Computed values

crystal & system & theory & remark & result \\
\hline
amorphous-phase InGaZnO$_4$ & O atom (neighbours In at 2.05 Å (which has 5 O), In at 2.09 Å (6 O), In at 2.16 Å (6 O); 2.6 Å from the defect) at interstitial H (charge -1; as H on metal; nearest metals In at 1.7 Å, Ga at 2.4 Å, In at 2.6 Å, In at 3.1 Å and In at 3.2 Å) & HSE06 on r2SCAN geometries & such values missed their lab check; a learned potential made the glass; usually not the lowest form at this charge & ¹⁷O quadrupolar coupling constant C_Q 4.60 MHz; η$_Q$ 0.26 \\
amorphous In-Ga-Zn oxide (In:Ga:Zn = 4:1:1) & O atom (bonded to 2 In and 2 Ga; 3.69 Å from the defect) at an O vacancy (charge 0; the missing O was bonded to 3 In and 1 Zn; nearest metals In at 1.7 Å, In at 2.1 Å, Zn at 2.3 Å, In at 2.4 Å and Zn at 3.3 Å) & HSE06 on r2SCAN geometries & such values missed their lab check; a learned potential made the glass; it may ionize in a larger cell & ¹⁷O quadrupolar coupling constant C_Q 3.76 MHz \\
amorphous 1:1:4 indium-gallium-zinc oxide & O atom (bonded to 1 Ga and 3 Zn; 3.41 Å from the defect) at interstitial H (charge +1; as a hydroxyl; nearest metals Zn at 2.3 Å, Ga at 2.4 Å, Ga at 2.7 Å, Zn at 2.8 Å and Zn at 3.2 Å) & LAK on r2SCAN geometries & such values missed their lab check; a learned potential made the glass; includes a lasting rearrangement of the glass & ¹⁷O quadrupolar coupling constant C_Q -2.62 MHz \\
amorphous 2:2:1 indium-gallium-zinc oxide & O atom (bonded to 3 In at 2.07 to 2.10 Å), defect-free, quenched sample 4 & DFT-r2SCAN & such values missed their lab check; a learned potential made the glass & ¹⁷O quadrupolar coupling constant C_Q 3.46 MHz; η$_Q$ 0.18 \\
amorphous 4:2:3 indium-gallium-zinc oxide & O atom (bonded to 1 In, 1 Ga and 1 Zn; 3.91 Å from the defect) at an O vacancy holding one H (charge +1; as H on metal; the missing O was bonded to 2 In and 2 Ga; nearest metals Ga at 1.8 Å, Ga at 2.1 Å, In at 2.5 Å, In at 2.5 Å and Zn at 3.2 Å) & LAK on r2SCAN geometries & such values missed their lab check; a learned potential made the glass & ¹⁷O quadrupolar coupling constant C_Q 5.40 MHz \\
amorphous In-Zn-O with In:Zn = 1:3 & O atom (bonded to 4 Zn; 3.13 Å from the defect) at interstitial H (charge -1; as a hydroxyl; nearest metals Zn at 2.3 Å, Zn at 2.4 Å, Zn at 2.5 Å, Zn at 2.7 Å and Zn at 2.9 Å) & DFT-r2SCAN & such values missed their lab check; a learned potential made the glass; it may ionize in a larger cell; metals trap two of the electrons, and in HSE06 such forms are almost never as stable as charge +1; includes a lasting rearrangement of the glass & ¹⁷O quadrupolar coupling constant C_Q 0.97 MHz; η$_Q$ 0.28 \\
amorphous In-Zn-O with In:Zn = 1:1 & O atom (bonded to 2 In and 2 Zn; to 2 In and 1 Zn without the defect; 2.86 Å from the defect) at interstitial H (charge -1; as H on metal; nearest metals In at 2.0 Å, In at 2.0 Å, Zn at 2.8 Å, In at 2.9 Å and In at 3.8 Å) & HSE06 on r2SCAN geometries & such values missed their lab check; a learned potential made the glass; usually not the lowest form at this charge & ¹⁷O quadrupolar coupling constant C_Q 3.75 MHz \\
amorphous 1:2:1 indium-gallium-zinc oxide & O atom (bonded to 1 In and 2 Zn; 3.36 Å from the defect) at interstitial H (charge +1; as a hydroxyl; nearest metals Zn at 2.5 Å, Zn at 2.5 Å, Zn at 2.5 Å, Ga at 3.2 Å and Ga at 3.2 Å) & DFT-r2SCAN & such values missed their lab check; a learned potential made the glass & ¹⁷O quadrupolar coupling constant C_Q 4.33 MHz; η$_Q$ 0.12 \\